DFT results

Compound; Case; Theory; Remark; Harmonic O-H stretching frequency [cm-1]; O–H bond length [Å]; net charge on H by Bader partitioning [e]
H at an interstitial site in amorphous In-Ga-Zn oxide (In:Ga:Zn = 1:1:4 at. ratio); charge state q = -1, hydroxyl with r(O–Zn) = 2.02, 2.27 Å, r(O–In) = 2.30 Å and r(H···O) = 1.99 Å to the next O; r²SCAN; "a learned potential made the glass; this method's wavenumbers just missed their lab check"; 3583; 0.972; 0.56
interstitial H in amorphous In-Ga-Zn oxide (In:Ga:Zn = 2:1:1); charge -1, as a hydroxyl whose O is bonded to In at 2.13 Å, In at 2.13 Å, In at 2.53 Å, with the next O 1.66 Å from H; r²SCAN; "a learned potential made the glass; this method's wavenumbers just missed their lab check"; 2949; 1.005; 0.62
H at an interstitial site in amorphous In-Ga-Zn oxide (In:Ga:Zn = 1:1:2 at. ratio); q = +1, hydroxyl, r(O–Ga) = 1.87 Å, r(O–In) = 2.16 Å, r(H···O) = 1.57 Å for the next-nearest O; r²SCAN; "a learned potential made the glass; this method's wavenumbers just missed their lab check"; 2862; 1.006; 0.63
H at an interstitial site in amorphous In-Ga-Zn oxide (In:Ga:Zn = 1:4:1 at. ratio); q = +1, hydroxyl site: O coordinated by Ga (1.97 Å), Ga (1.97 Å), next O 1.86 Å away from H; r²SCAN; "a learned potential made the glass; this method's wavenumbers just missed their lab check"; 3395; 0.983; 0.62